## MgCdAgInS4 (Cm)
rVV10 results
remark: doubtful: it includes the strain energy of another functional's geometry
mixing enthalpy with respect to Cm Mg2AgInS4 and Cm Cd2AgInS4: -0.422 meV/atom